{"compound": "monoclinic HfO2", "space_group": "P21/c", "system": "Nb on Hf's site next to a vacancy of O, charge 0, spin 1/2, on the O site with 4 Hf at a mean 2.20 Å, about C1 symmetry, nucleus: Hf with 6 O at 2.02 to 2.26 Å, 3.33 Å from the atom with the most spin", "method": "DD-PBE0 on HSE06 geometries", "remark": "hardly checked against measurements for such a metal; the isotropic part lacks core polarization", "¹⁷⁷Hf Fermi contact hyperfine interaction [MHz]": -12.4, "axial part (A∥ − A_iso)/2 of the ¹⁷⁷Hf hyperfine tensor [MHz]": -1.18}
{"compound": "α-cristobalite SiO2(101) surface with 4.9 single silanol groups per nm²", "system": "band of the Hf-N stretch of N bonded to two C and Hf (mixed with the rock of CH3 bonded to N; symmetric N-C stretch of CH3 bonded to N; one mode per cell) at the reacting site after the step O-H* + HfCp(NMe2)3 → O-Hf(NMe2)3* + CpH, computational cell 1.6 nm² in area", "method": "DFT-PBEsol", "remark": "the product may have lower forms", "average length of the bonds undergoing the stretching vibration [Å]": 2.020}
{"compound": "4H-SiC", "space_group": "P6_3mc", "system": "C-on-Si antisite adjacent to a C-on-Si antisite, 4H polytype, charge +1, spin 1/2, on the quasi-cubic site of Si and the quasi-cubic site of Si, about C1 symmetry, nucleus: Si with 4 C at 1.88 to 1.92 Å, 4.29 Å from the atom with the most spin", "method": "DD-PBE0 on HSE06 geometries", "local spin population from Voronoi analysis [electrons]": 0.014}
{"compound": "hydroxylated α-Al2O3(0001), with 15.3 bridging OH per nm²", "system": "C atom (in a molecule with no bond to the surface; bonded to 2 H and 2 C; one of 2 alike) of intact adsorbed butanal, coverage 0.73 per nm²", "method": "r2SCAN on r2SCAN+rVV10 geometries", "Q_Bader of C (ground state) [e]": 0.05, "QTAIM charge of C in the presence of the core hole, including the hole's charge [e]": -1.08, "adsorbate's uptake of Bader electrons in response to core ionisation (overstates the charge transfer)": 0.08, "initial-state C 1s CLS range over like atoms (max − min) [eV]": 0.14}